Simulation summary

r²SCAN run on zinc(II) hydroxide (Zn(OH)₂) [P2₁2₁2₁] finished: shear modulus G = 17.0 GPa, Young's modulus = 45.3 GPa, negative ratio of transverse to axial strain = 0.33, D_calc = 3.18 g cm⁻³, bulk modulus = 43.4 GPa, universal anisotropic index = 0.70 [experiment: density = 3.053 g/cm³ (ε)]
r²SCAN run on IrSn₄ [I4₁/acd] finished: shear modulus G = 44.7 GPa, Young's modulus = 114 GPa, negative ratio of transverse to axial strain = 0.27, D_calc = 9.55 g cm⁻³, bulk modulus = 82.7 GPa, universal anisotropic index = 0.12